Calculated properties

Q: What does ωB97M-V//ωB97X-D3(BJ) give for gaseous PMe(NEt2) (name: (diethylamido)(methyl)phosphorus) (remark: not checked against measurements)?
A: The EA_ad is 0.54 eV.